At the HSE06 on r2SCAN geometries level, Fd-3m Si with [O_Si] = 1.5×10²¹ cm⁻³ (3.12% of lattice sites) (periodic array of neutral dopants, at the undoped r2SCAN lattice, site symmetry mm2, no spin-orbit coupling) (remark: not checked against measurements; the host is distorted throughout the cell; one dopant per cell can't show mixed charge states) shows a host-band free-carrier count per dopant of 0.00. According to TASK on r2SCAN geometries, InGaZnO4 (R3m) with Pb on 6.25% of the In sites (7.7×10²⁰ cm⁻³) (crystal with Ga and Zn in separate layers, periodic array of neutral dopants, at the undoped r2SCAN lattice, no spin-orbit coupling) (remark: not checked against measurements; one dopant per cell can't show mixed charge states) has a host-band free-carrier count per dopant of 0.00. According to TASK on r2SCAN geometries, 3C-SiC (F-43m) with O on 1.56% of the Si sites (7.6×10²⁰ cm⁻³) (periodic array of neutral dopants, at the undoped r2SCAN lattice, site symmetry mm2, no spin-orbit coupling) (remark: not checked against measurements; one dopant per cell can't show mixed charge states) has a host-band free-carrier count per dopant of 0.00. According to LAK on r2SCAN geometries, crystalline InGaZnO4 (R3m) containing 7.7×10²⁰ cm⁻³ of substitutional Pb on 6.25% of the Zn positions (crystal with Ga and Zn in separate layers, periodic array of neutral dopants, at the undoped r2SCAN lattice, site symmetry m, no spin-orbit coupling) (remark: not checked against measurements; one dopant per cell can't show mixed charge states) has a host-band free-carrier count per dopant of 0.00. At the LAK on r2SCAN+rVV10 geometries level, MoTe2 (2H polytype, P63/mmc) containing 5.4×10²⁰ F atoms per cm³ on 2.08% of its Te lattice sites (bulk layered crystal, periodic array of neutral dopants, at the undoped r2SCAN+rVV10 lattice, site symmetry m, no spin-orbit coupling) (remark: not checked against measurements; another form is close in energy, and other methods may prefer it; one dopant per cell can't show mixed charge states) shows a host-band free-carrier count per dopant of 0.00. At the TASK on r2SCAN geometries level, Si3Ge (space group P-4m2) in which C replaces 1.56% of the Ge atoms (1.9×10²⁰ cm⁻³) (ordered alloy, periodic array of neutral dopants, at the undoped r2SCAN lattice, no spin-orbit coupling) (remark: not checked against measurements) shows a host-band free-carrier count per dopant of 0.00. According to TASK on r2SCAN geometries, 3C-SiC (F-43m) containing 1.5×10²¹ cm⁻³ of substitutional Pb_C (3.12% of the C sublattice) (periodic array of neutral dopants, at the undoped r2SCAN lattice, no spin-orbit coupling) (remark: not checked against measurements) has a host-band free-carrier count per dopant of 0.00. According to r2SCAN, N-site-doped AlN (P63mc, [Te]/([Te]+[N]) = 6.25%, N_Te = 3.0×10²¹ cm⁻³) (periodic array of neutral dopants, at the undoped r2SCAN lattice, no spin-orbit coupling) (remark: not checked against measurements; the structure may be peculiar to so small a cell; one dopant per cell can't show mixed charge states) has a host-band free-carrier count per dopant of 0.00. According to r2SCAN, MgZnO2 (Pmc21) with 6.25% of the Mg sites occupied by W (1.3×10²¹ cm⁻³) (ordered alloy, periodic array of neutral dopants, at the undoped r2SCAN lattice, site symmetry m, no spin-orbit coupling) (remark: not checked against measurements; another form is close in energy, and other methods may prefer it; one dopant per cell can't show mixed charge states) has a host-band free-carrier count per dopant of 0.00. At the TASK on r2SCAN geometries level, Pb-doped InP (F-43m, 3.1×10²⁰ cm⁻³, 1.56% of In sites substituted) (periodic array of neutral dopants, at the undoped r2SCAN+rVV10 lattice, no spin-orbit coupling) (remark: not checked against measurements; one dopant per cell can't show mixed charge states) shows a host-band free-carrier count per dopant of 0.00. At the TASK on r2SCAN geometries level, cubic BN (F-43m) with Si on 1.56% of the N sites (1.3×10²¹ cm⁻³) (periodic array of neutral dopants, at the undoped r2SCAN lattice, site symmetry 3m, no spin-orbit coupling) (remark: not checked against measurements; another form is close in energy, and other methods may prefer it; one dopant per cell can't show mixed charge states) shows a host-band free-carrier count per dopant of 0.00. At the LAK on r2SCAN+rVV10 geometries level, HfS2 (P-3m1) with As on 1.04% of the S sites (3.1×10²⁰ cm⁻³) (bulk layered crystal, periodic array of neutral dopants, at the undoped r2SCAN+rVV10 lattice, no spin-orbit coupling) (remark: not checked against measurements; one dopant per cell can't show mixed charge states) shows a host-band free-carrier count per dopant of 0.00. At the r2SCAN level, SiC (polytype 4H, P63mc) with 7.6×10²⁰ cm⁻³ of V impurities at 1.56% occupancy of the Si sublattice (periodic array of neutral dopants, site beside 4 C (quasi-cubic), at the undoped r2SCAN lattice, site symmetry m, no spin-orbit coupling) (remark: not checked against measurements; another form is close in energy, and other methods may prefer it; one dopant per cell can't show mixed charge states) shows a host-band free-carrier count per dopant of 0.00. At the LAK on r2SCAN geometries level, 4H-SiC:O (P63mc, [O] = 3.0×10²¹ cm⁻³, 6.25% of Si sites) (periodic array of neutral dopants, site beside 4 C (quasi-cubic), at the undoped r2SCAN lattice, site symmetry m, no spin-orbit coupling) (remark: not checked against measurements; the structure may be peculiar to so small a cell; another form is close in energy, and other methods may prefer it; one dopant per cell can't show mixed charge states) shows a host-band free-carrier count per dopant of 0.00. At the HSE06 on r2SCAN geometries level, AlP (F-43m) with O on 6.25% of the P sites (1.5×10²¹ cm⁻³) (periodic array of neutral dopants, at the undoped r2SCAN lattice, site symmetry 3m, no spin-orbit coupling) (remark: not checked against measurements; one dopant per cell can't show mixed charge states) shows a host-band free-carrier count per dopant of 0.00. According to LAK on r2SCAN geometries, heavily In-doped diamond (Fd-3m, doping concentration 2.8 × 10²¹ cm⁻³, 1.56% of C lattice sites) (periodic array of neutral dopants, at the undoped r2SCAN lattice, no spin-orbit coupling) (remark: not checked against measurements; one dopant per cell can't show mixed charge states) has a host-band free-carrier count per dopant of 0.00.